{"compound": "Ca3IrAl3Si2", "system": "thin film exposing the (10-10) face, film thickness ~12 Å, plane indexed on the ordered lattice", "method": "BLYP", "work function [eV]": 2.05}
{"compound": "AuAl", "space_group": "I4/mcm", "system": "(100) surface, 13.1 Å film", "method": "r2SCAN+SOC", "work function [eV]": 4.18}